crystal, space group, case, measured, theory, remark, result
SnGe4SeTe4, R3m, "(11-20) surface, 4.2 Å film", -, PBEsol, -, ionization potential 4.53 eV
(001)-oriented monoclinic HfO2 surface, -, 10.3 Å film, HfO2 (phase not stated): electron affinity 2.5 eV, HSE06, -, E_vac − E_CBM 2.84 eV
antiperovskite Ca3NBi, -, -, -, PBEsol, -, Hill-averaged Poisson ratio 0.166; v_L (polycrystal) 5.041 km/s; aggregate shear-wave velocity V_S 3.189 km/s; θ_D from elastic constants 368.1 K
ordered In0.5Ga0.5S, -, atomically thin sheet, -, PBE, doubtful: the cell and its end members may not have kept one structure, enthalpy of mixing from the two-dimensional end members InS and GaS of the same structure type 9.484 meV per atom